Computed values

Q: What does r2SCAN+rVV10 give for the reaction Si-O + HCl → Si-Cl + H-O of one molecule with one Si-O bond in borophosphosilicate glass with three B and two P to 14 Si (modelled as Si28B6P4O75) (at one 1.61 Å bond picked as typical, with the attacked Si bonded to 4 O, and the leaving O to 2 Si at an angle of 150° to the bond) (remark: not checked against measurements; the glass is a bond-switching model)?
A: The energy of the molecule beside the bond before it reacts (relative to the free gas and the empty glass) is -0.39 eV.

Q: What does rev-vdW-DF2 give for Al(CH3CH(CH2)CH3)* → Al* + CH3CH(CH2)CH3* on Al-terminated NiAl(100) (remark: the barrier may be too low, as DFT didn't follow the whole path)?
A: The Al-C distance in the transition state (breaking bond) is 2.61 Å, the magnitude of the transition state's imaginary frequency (rigid slab) is 24 cm-1, the net Bader charge on the adsorbate in the transition state is -0.70 e and the zero-point correction to the forward barrier is -0.06 eV.

Q: What does ωB97M-V/SMD//B3LYP-D4 give for the third transition state in the aqueous cleavage of the Ge-O bond of Ge(OH)F2-OSiH3 (a cluster model of SiGe's oxide) by OH⁻ (3 further explicit waters, etchant at 1 mol/L, associative path; at this point: Ge-O forms)?
A: The Ge-O Wiberg bond order (bond to the leaving group) is 0.65, the intrinsic atomic orbital charge on the central Ge is 1.77 e, the intrinsic atomic orbital charge on the leaving O is -1.00 e and the Ge-O Wiberg bond order (forming bond) is 0.10.

Q: What does PBEsol on HSE06 geometries give for the F_O–F_O pair in ordered Hf0.5Zr0.5O2 [Pc, #7] (polar orthorhombic phase, Hf and Zr in alternate (001) planes, charge -1, spin 1/2, on the O site with 1 Hf and 2 Zr at a mean 2.11 Å and the O site with 1 Hf and 2 Zr at a mean 2.11 Å, about C1 symmetry, nucleus: Zr with 5 O at 2.17 to 2.80 Å and 2 F at 2.20 to 2.32 Å, with the most spin) (remark: hardly checked against measurements for such a metal; this charge is never the stable one; the orbital term is left out, and may be large; the isotropic part lacks core polarization)?
A: The axial ⁹¹Zr hyperfine coupling b (A∥ = a + 2b) is -12.9 MHz.